Within r²SCAN, Ga3 Rh9 Si2 Y3 [P-62m] is found to have an absorption of a small sphere in water (400 to 700 nm) of 16 μm²/μm³ and an absorption of a small sphere in water (700 to 1350 nm) of 5.2 μm²/μm³. Within r²SCAN, RuB2-type OsB2 is found to have an absorption of a small sphere in water (400 to 700 nm) of 17 μm²/μm³ and an absorption of a small sphere in water (700 to 1350 nm) of 4.9 μm²/μm³. Ti6FeCo [I4/mmm] was studied in r²SCAN, where its absorption of a small sphere in water (400 to 700 nm) equals 12 μm²/μm³ and its absorption of a small sphere in water (700 to 1350 nm) equals 5.0 μm²/μm³. Ca2 Cu3 Ga4 Zn1 [P-4m2] was studied in r²SCAN, where its absorption of a small sphere in water (400 to 700 nm) equals 28 μm²/μm³ and its absorption of a small sphere in water (700 to 1350 nm) equals 4.1 μm²/μm³.